| crystal | symmetry | method | real part of the relative permittivity at 633 nm | absorptive part ε2 of the complex permittivity for 633 nm light |
|---|---|---|---|---|
| Zr4Rh7Ge6 | Im-3m | r2SCAN meta-GGA | 9.7 | 22 |
| YAg₅Zn₂ | Immm | r2SCAN meta-GGA | -15 | 9.6 |
| Ba₅Pd₂Ag | I4/mcm | r2SCAN meta-GGA | -6.3 | 11 |
| Ni₂AlSi₃ | C222₁ | r2SCAN meta-GGA | 10 | 15 |
| Sc₂ZrN₂ | R3̄m | r2SCAN meta-GGA | -2.3 | 12 |
| η-AuSn₄ | Ccce | r2SCAN meta-GGA | -23 | 39 |
| Mg₅HfRh₆ | Cmmm | r2SCAN meta-GGA | -3.5 | 16 |
| NiPdPtIn | F4̄3m | r2SCAN meta-GGA | -0.74 | 14 |
| La₄CoBi | C2/c | r2SCAN meta-GGA | 2.3 | 19 |
| Ru₄Ga₃Ge | Pmmm | r2SCAN meta-GGA | 4.3 | 6.3 |
| YScZr₂P₄ | P2/m | r2SCAN meta-GGA | 5.7 | 7.9 |
| Mg₂CuGa₃ | Pmm2 | r2SCAN meta-GGA | 5.1 | 38 |
| Hf6NbRh5 | Immm | r2SCAN meta-GGA | -4.3 | 21 |
| Ti₂Ga | P6₃/mmc | r2SCAN meta-GGA | 1.2 | 25 |
| SrPt₂InGe | P4/nmm | r2SCAN meta-GGA | -8.9 | 11 |
| Sc5TeSe4 | Immm | r2SCAN meta-GGA | -3.3 | 2.8 |